Within r²SCAN, Au-197 Mossbauer data on Au$_{2}$Cu$_{5}$Pd$_{2}$ (C2/m) is found to have a quadrupolar splitting for Au of 0.52 mm/s, a main component V$_{zz}$ of the EFG tensor at Au of 4.33 ×10²¹ V/m² and an EFG asymmetry parameter η at the Au site of 0.88.
Au-197 Mossbauer data on AuCeN (P4/nmm) was studied in r²SCAN, where its quadrupolar splitting for Au equals 1.40 mm/s, its main component V$_{zz}$ of the EFG tensor at Au equals 13.2 ×10²¹ V/m² and its EFG asymmetry parameter η at the Au site equals 0.00.
Au-197 Mossbauer data on Au$_{2}$Ca$_{2}$Zn$_{3}$ (C2/m) was studied in r²SCAN, where its quadrupolar splitting for Au equals 1.97 mm/s, its main component V$_{zz}$ of the EFG tensor at Au equals 18.5 ×10²¹ V/m² and its EFG asymmetry parameter η at the Au site equals 0.22.
Au-197 Mossbauer data on AcAu$_{2}$Pd$_{3}$ (P6/mmm) was studied in r²SCAN, where its quadrupolar splitting for Au equals -3.44 mm/s, its main component V$_{zz}$ of the EFG tensor at Au equals -32.4 ×10²¹ V/m² and its EFG asymmetry parameter η at the Au site equals 0.00.
Ir-193 Mossbauer data on Ca$_{3}$Ge$_{2}$Ir$_{2}$ (Pbcm) was studied in r²SCAN, where its quadrupolar splitting for Ir equals 5.71 mm/s, its main component V$_{zz}$ of the EFG tensor at Ir equals 32.7 ×10²¹ V/m² and its EFG asymmetry parameter η at the Ir site equals 0.92.
Au-197 Mossbauer data on Ag$_{8}$Au$_{2}$Mg (C2/m) was studied in r²SCAN, where its quadrupolar splitting for Au equals -0.18 mm/s.
Au-197 Mossbauer data on AuPdRhSn (Pmmm) was studied in r²SCAN, where its quadrupolar splitting for Au equals -1.86 mm/s, its main component V$_{zz}$ of the EFG tensor at Au equals -17.2 ×10²¹ V/m² and its EFG asymmetry parameter η at the Au site equals 0.34.
Within r²SCAN, Au-197 Mossbauer data on AuMg$_{3}$ (P6$_{3}$cm) is found to have a quadrupolar splitting for Au of -0.75 mm/s, a main component V$_{zz}$ of the EFG tensor at Au of -6.96 ×10²¹ V/m² and an EFG asymmetry parameter η at the Au site of 0.31.
Within r²SCAN, the 193Ir Mössbauer spectrum of IrInGa (Pnma) is found to have a quadrupolar splitting for Ir of -2.04 mm/s, a main component V$_{zz}$ of the EFG tensor at Ir of -12.6 ×10²¹ V/m² and an EFG asymmetry parameter η at the Ir site of 0.54.
Within r²SCAN, Ir-193 Mossbauer data on IrMnRuSn (F$\bar{4}$3m) is found to have a quadrupolar splitting for Ir of 0.19 mm/s, a main component V$_{zz}$ of the EFG tensor at Ir of 1.25 ×10²¹ V/m² and an EFG asymmetry parameter η at the Ir site of 0.00.
Au-197 Mossbauer data on Au$_{4}$Cu$_{2}$Ni (I4/mmm) was studied in r²SCAN, where its quadrupolar splitting for Au equals 1.74 mm/s, its main component V$_{zz}$ of the EFG tensor at Au equals 16.3 ×10²¹ V/m² and its EFG asymmetry parameter η at the Au site equals 0.14.
Within r²SCAN, Ir-193 Mossbauer data on In$_{2}$IrSr$_{2}$ (C2/m) is found to have a quadrupolar splitting for Ir of -1.97 mm/s, a main component V$_{zz}$ of the EFG tensor at Ir of -12.8 ×10²¹ V/m² and an EFG asymmetry parameter η at the Ir site of 0.00.